Calculated properties

HSE06 hybrid DFT run on SrAl4O7 (C2/c) finished: calculated Eg^dir = 5.55 eV, calculated E_gap with SO coupling = 5.55 eV [expt.: SrAl4O7 (C2/c): optical gap = 5.11 eV (powder, doped with 15% Dy3+, combustion synthesis, UV absorption)]
r2SCAN meta-GGA run on K2TlNbO4 (Fmm2) finished: calculated Eg^dir = 3.72 eV, calculated E_gap with SO coupling = 2.98 eV